First-principles data

According to r2SCAN+D3(BJ)+SOC, K incorporated on the Sr sublattice (K(Sr)) in Au1 Ge3 Sr2 Zn4 (#21) (1 in 6) has a density of states within about 0.4 eV of the Fermi energy of 0.296 states/eV per atom.